Calculated properties

| compound | case | method | nuclear quadrupole coupling constant CQ of ⁷³Ge [MHz] | net unpaired spin inside the atomic Voronoi polyhedron [electrons] |
|---|---|---|---|---|
| tetragonal GeO2 | silicon-nitrogen pair (Si_Ge–N_O), charge 0, spin 1/2, about C2v symmetry, nucleus: Ge with 5 O at 1.88 to 1.92 Å and 1 N at 1.93 Å, 1.93 Å from the atom with the most spin, mean of 2 alike | r2SCAN on HSE06 geometries | 29.7 | -0.008 |